According to r2SCAN+U, trigonal MgNi2O3 in No. 164 (T = 300 K) has a 100 × F_cubic/F_harmonic at classical thermal displacements of 17, a percent of heat-carrying phonon scattering due to four-phonon processes of 5 and a coherence contribution to lattice thermal conductivity in percent of 2.
According to r²SCAN, LaAg2O4 in C2/c (at 600 K) has a 100 × F_cubic/F_harmonic at classical thermal displacements of 26, a percent of heat-carrying phonon scattering due to four-phonon processes of 8 and a coherence contribution to lattice thermal conductivity in percent of 8.
According to r²SCAN, trigonal ScTiSbO6 in No. 163 (T = 300 K) has a 100 × F_cubic/F_harmonic at classical thermal displacements of 14, a percent of heat-carrying phonon scattering due to four-phonon processes of 4 and a coherence contribution to lattice thermal conductivity in percent of 6.
According to r²SCAN, orthorhombic Al5As3S3 in No. 25 (T = 600 K) has a 100 × F_cubic/F_harmonic at classical thermal displacements of 23, a percent of heat-carrying phonon scattering due to four-phonon processes of 19 and a coherence contribution to lattice thermal conductivity in percent of 1.
At the r²SCAN level, ZrRuTe in F-43m (at 300 K) shows a 100 × F_cubic/F_harmonic at classical thermal displacements of 13, a percent of heat-carrying phonon scattering due to four-phonon processes of 5 and a coherence contribution to lattice thermal conductivity in percent of 1.
According to r2SCAN+rVV10, trigonal P in No. 164 (T = 600 K) has a 100 × F_cubic/F_harmonic at classical thermal displacements of 20, a percent of heat-carrying phonon scattering due to four-phonon processes of 22 and a coherence contribution to lattice thermal conductivity in percent of 0.00.
At the r²SCAN level, monoclinic Sm3SbO3 in No. 12 (T = 600 K) shows a 100 × F_cubic/F_harmonic at classical thermal displacements of 24, a percent of heat-carrying phonon scattering due to four-phonon processes of 15 and a coherence contribution to lattice thermal conductivity in percent of 22.
According to r2SCAN+rVV10, orthorhombic BaAu2SiSe4 in No. 23 (T = 300 K) has a 100 × F_cubic/F_harmonic at classical thermal displacements of 21, a percent of heat-carrying phonon scattering due to four-phonon processes of 13 and a coherence contribution to lattice thermal conductivity in percent of 7.